First-principles data

r2SCAN with HSE06 band edges run on PtSn₄ contact to β-Ga₂O₃(001) (remark: this method failed its lab check) finished: n-type Schottky barrier = 1.21 eV, p-type Schottky barrier = 2.97 eV
r2SCAN with HSE06 band edges run on Ta2Se on InGaP2(001) (remark: this method failed its lab check) finished: n-type Schottky barrier = 0.56 eV, p-type Schottky barrier = 1.17 eV
r2SCAN+rVV10 with HSE06 band edges run on CuAl(10-1) (C2/m)/In₄Sn₃O₁₂(001) (P-1) contact (remark: this method failed a lab check: a barrier's change between two metals on one substrate) finished: n-type Schottky barrier = -0.96 eV, p-type Schottky barrier = 3.74 eV
DFT-HSE06 run on Mo dopant on the interfacial Co site of the CoSi₂(110)/Si(110) contact, 1.59×10¹⁴ per cm² (remark: another sort of site lies lower; an idealized interface; the same calculation in r2SCAN failed its lab check) finished: Schottky barrier height for electrons = 0.39 eV, SBH for holes = 0.76 eV
r2SCAN+rVV10 with HSE06 band edges run on ThGe(100) (Fm-3m)/HfO₂(001) (P4₂/nmc) contact (remark: this method failed a lab check: a barrier's change between two metals on one substrate) finished: n-type Schottky barrier = 1.56 eV, p-type Schottky barrier = 4.75 eV
r2SCAN+rVV10 with HSE06 band edges run on Co(111) (Fm-3m)/SrZnO₂(001) (Pnma) contact (remark: this method failed a lab check: a barrier's change between two metals on one substrate) finished: n-type Schottky barrier = 0.80 eV, p-type Schottky barrier = 3.06 eV
r2SCAN with HSE06 band edges run on Ru2Si on Si(111), with segregated Be (remark: this method failed its lab check) finished: n-type Schottky barrier = 0.70 eV, p-type Schottky barrier = 0.42 eV
r2SCAN+rVV10 with HSE06 band edges run on monolayer InSe on TaSe2 (remark: this method failed a lab check: a barrier's change between two contacts, against spectra) finished: n-type Schottky barrier = 1.399 eV, p-type Schottky barrier = 1.013 eV
r2SCAN+rVV10 with HSE06 band edges run on MoSi₂(001) (I4/mmm)/HfO₂(001) (P4₂/nmc) contact (remark: this method failed a lab check: a barrier's change between two metals on one substrate) finished: n-type Schottky barrier = 1.44 eV, p-type Schottky barrier = 4.86 eV
r2SCAN with HSE06 band edges run on LuB₂ contact to 3C-SiC(001) (remark: this method failed its lab check) finished: n-type Schottky barrier = 0.41 eV, p-type Schottky barrier = 1.81 eV
DFT-r2SCAN run on S in place of P at the interface of TiN(001) on InP(001), 1.43×10¹⁴ per cm² (remark: the Fermi level reaches a band edge; an idealized interface; this method failed its lab check on Si and Ge) finished: Schottky barrier height for electrons = 0.23 eV, SBH for holes = 0.80 eV
r2SCAN with HSE06 band edges run on TiSi2 on Si(001), with segregated Sb (remark: this method failed its lab check) finished: n-type Schottky barrier = 0.36 eV, p-type Schottky barrier = 0.76 eV